Computed values

Q: What does PBEsol (partly with r²SCAN force constants) + T-matrix and Boltzmann transport give for interstitial Zn in 4H-SiC (P63mc) (4H polytype, neutral, 1e20 defects/cm³) (remark: the same calculation in r2SCAN missed its lab check; from a small supercell, whose images affect the defect strongly)?
A: The mean phonon-defect scattering rate (2 THz) is 1.4 ns⁻¹, the mean phonon-defect scattering rate (3 THz) is 74 ns⁻¹, the mean phonon-defect scattering rate (4 THz) is 200 ns⁻¹, the mean phonon-defect scattering rate (6 THz) is 120 ns⁻¹, the mean phonon-defect scattering rate (8 THz) is 120 ns⁻¹ and the mean phonon-defect scattering rate (12 THz) is 97 ns⁻¹.

Task: estimate the r²SCAN + T-matrix and Boltzmann transport result for a substitutional S atom in diamond-cubic Ge (q = +2, defect density 1×10²⁰ cm⁻³, without phonon-carrier scattering) (remark: this method missed its lab check on dopants that give free carriers).
Answer: mean phonon-defect scattering rate (0.5 THz) 0.026 ns⁻¹, mean phonon-defect scattering rate (1 THz) 0.42 ns⁻¹, mean phonon-defect scattering rate (1.5 THz) 2.4 ns⁻¹, mean phonon-defect scattering rate (2 THz) 17 ns⁻¹, mean phonon-defect scattering rate (3 THz) 36 ns⁻¹ and mean phonon-defect scattering rate (4 THz) 20 ns⁻¹